B2 RbCl
functional: G0W0@r2SCAN, before the exciton
calculated band gap by G0W0, before the exciton: 8.32 eV

La2OS2 (space group P2_1/c)
functional: an optimally tuned hybrid (PBE-based)
tuned share of exact exchange at short range: 29.8 %
spread of the Wannier function that it's tuned on: 2.50 Å²

SrMn4O5 (space group C2/c)
functional: r2SCAN+U
density: 4.38 g/cm³

RhCuZn2 (space group P4/mmm)
functional: r2SCAN
energy of formation: -0.30 eV per atom

Hg2SO4 (space group P2/c)
functional: HSE06
energy of formation: -1.01 eV per atom
measured: formation enthalpy -743.1 kJ/mol (monoclinic, 298 K)

Sb3O4F (space group P2/c)
functional: r2SCAN+rVV10
shear modulus: 24 GPa
Young's modulus: 61 GPa

Mn3Ir4 (space group Cmcm)
functional: r2SCAN
largest atomic moment: 3.46 μB
magnetisation: 0.00 T
size of the spin polarisation at Fermi level: 0.0 %
lead of parallel spins over the best other order: -319 meV per magnetic atom

LaCo2SbN (space group Cmcm)
functional: r2SCAN
density: 8.01 g/cm³
energy above competing phases: 74 meV/atom
cohesive energy: 4.73 eV/atom
states at Fermi level: 0.52 per eV per atom

NiMn2FeSe4 (space group I-4)
functional: r2SCAN
largest atomic moment: 4.18 μB
magnetisation: 0.26 T
size of the spin polarisation at Fermi level: 100 %
lead of parallel spins over the best other order: -110 meV per magnetic atom

CsRbTeO3 (space group P-3m1)
functional: r2SCAN+rVV10
density: 4.63 g/cm³
energy above competing phases: -7 meV/atom
cohesive energy: 3.78 eV/atom

Cs2Ti2As2O (space group C2/m)
functional: r2SCAN
density: 4.51 g/cm³
energy above competing phases: 51 meV/atom
cohesive energy: 4.11 eV/atom
states at Fermi level: 0.53 per eV per atom

Au4In3Sn (space group Pmm2)
functional: r2SCAN
density: 12.19 g/cm³
energy above competing phases: 21 meV/atom
cohesive energy: 3.24 eV/atom
states at Fermi level: 0.30 per eV per atom

GaAlO3 (space group R32)
functional: r2SCAN
density: 5.30 g/cm³
energy above competing phases: 20 meV/atom
cohesive energy: 5.67 eV/atom

Zr2Mn2N (space group P-3m1)
functional: r2SCAN+rVV10
volume: 16.1 Å³ per atom

CsMgBr3 (space group P6_3/mmc)
functional: HSE06
energy of formation: -1.82 eV per atom

Sc2Pt5Be2Al (space group P4/mbm)
functional: r2SCAN
calculated band gap: 0.00 eV